First-principles data

## rutile titanium dioxide, +0.75% uniaxial deformation along [001]
WC results
strain energy per atom: 0.670 meV atom⁻¹
applied uniaxial stress (σ > 0 for tension): 2.809 GPa

## ordered In₀.₇₅Ga₀.₂₅Te₀.₅Se₀.₅ [P3m1, no. 156], +1% biaxial strain parallel to (0001)
PBE+D3(BJ) results
strain energy per atom: 1.093 meV atom⁻¹
mean biaxial stress (tension positive): 0.668 GPa